According to r2SCAN meta-GGA, a B-for-C substitution in Hf₂CSn MAX phase (1 in 8) has a density of states within about 0.4 eV of the Fermi level of 0.331 states/eV per atom.

At the DFT (PBE) level, a film with its surfaces parallel to the (100) planes of PdAg₃ (about 10 Å thick, with Ni for the outermost Pd) shows a work function of 4.43 eV.

At the PET-OMat-S (machine-learned potential) level, a neutral missing Zr atom (site 2 of 2) in HfZr₃O₈ (I4̄2m, tetragonal) (24-atom cell, from the pure elements) shows a formation energy of 16.02 eV.

According to DFT (PBE), the (110) surface of GeSiO4 (C2221) (5.0 Å film) has a computed smallest direct gap of 4.236 eV.

According to DFT-LDA, the C54-titanium disilicide (010) surface (6.2 Å film) has a computed band gap of 0.00 eV. As measured, bulk TiSi2 (face-centred orthorhombic, Fddd) has a band gap of 0 eV (a metal, no gap).

According to PET-OMat-S (machine-learned potential), the wurtzite magnesium telluride (101̄0) surface (P6₃mc, hexagonal) (11.9 Å film) has a surface energy of 0.28 J/m2.

At the DFT (PBEsol) level, the MgCdZn₂O₄ (010) surface (Amm2, orthorhombic) (7.9 Å film) shows an ionization energy of 5.61 eV.

According to r2SCAN meta-GGA, the hexagonal close-packed ruthenium (101̄0) surface (9.3 Å film) (remark: doubtful: it includes the strain energy of another functional's geometry) has a surface energy of 3.20 J/m2.